Ba₅ZnI₄ (space group I4/m)
functional: r2SCAN+rVV10
nearest-neighbour bond length d(Ba–Zn): 3.28 Å
nearest-neighbour bond length d(Ba–I): 3.49 Å

PtCu₂Au (space group Pmmm)
functional: r²SCAN
unscreened Drude plasma frequency ħω_p: 6.47 eV
unscreened plasma energy (minimum over polarisation directions): 6.21 eV
plasmonic quality factor −ε1/ε2 at 633 nm: 0.45
solar energy absorption of an opaque layer: 33 %
daylight transmittance of a 10 nm film: 24 %
hyperbolic bandwidth: 0.00 eV

RbNpF₅ (space group C2/c)
functional: r²SCAN
convex hull distance ΔE_hull: 72 meV/atom
cohesive energy: 5.06 eV/atom
D_calc: 4.06 g/cc
formation enthalpy with spin-orbit coupling: -3.702 eV/atom

Sc₆AuBi₂ (space group P6̄2m)
functional: r²SCAN
Sc 3d electron count per atom (filled states): 1.9
mean energy of the filled scandium 3d states measured from the Fermi level: -1.62 eV
Au 5d electron count per atom (filled states): 9.5
mean energy of the filled gold 5d states measured from the Fermi level: -5.43 eV
Bi 6s electron count per atom (filled states): 1.7
mean energy of the filled bismuth 6s states measured from the Fermi level: -11.75 eV

Fr2MnF4 (space group I4/mmm)
functional: r2SCAN+U
mean atomic volume: 21 Å^3/atom

Ca₂Hf₃S₈ (space group C2/m)
functional: r2SCAN shifted to the HSE06 gap
n∞: 2.48
ε∞: 6.13
refractive index at a wavelength of 589 nm: 2.68
optical birefringence (λ → ∞): 0.106
birefringence at 589 nm: 0.160
absorption threshold for vertical transitions at α = 1 μm⁻¹: 2.68 eV

TiPS (space group Immm)
functional: r²SCAN
L*: 73
a*: 1
CIE b*: -4
chroma in the CIE L*a*b* colour space: 4

BaPdPtGa5 (space group Imm2)
functional: r²SCAN
unscreened Drude plasma frequency ħω_p: 4.81 eV
unscreened plasma energy (minimum over polarisation directions): 3.95 eV
lowest bulk plasmon energy: 12.64 eV
plasmonic quality factor −ε1/ε2 at 633 nm: 0.49
solar energy absorption of an opaque layer: 35 %
daylight transmittance of a 10 nm film: 25 %

Rh3PdSn2 (space group Pmc21)
functional: r²SCAN
intensity reflection coefficient at 450 nm: 51 %
intensity reflection coefficient at 550 nm: 54 %
intensity reflection coefficient at 633 nm: 57 %
intensity reflection coefficient at 650 nm: 58 %

YRh₅SnP₂ (space group P4/mmm)
functional: r²SCAN
volume-normalized absorption cross section of a small nanosphere in water (400–700 nm): 15 μm²/μm³
volume-normalized absorption cross section of a small nanosphere in water (700–1350 nm): 2.2 μm²/μm³

C₂₄H₈ (space group Cmc2₁)
functional: r2SCAN+rVV10
electron effective mass along c: 5.5 m_0
electron effective mass along a: 7.5 m_0
electron effective mass along b: 9.9 m_0

Sr₂Pd₄Ge₃Bi (space group P4̄m2)
functional: r²SCAN
elastic modulus c11: 121 GPa
elastic modulus c12: 53.7 GPa
elastic modulus c13: 82.8 GPa
elastic modulus c33: 116 GPa
elastic modulus c44: 25.2 GPa
elastic modulus c66: 23.9 GPa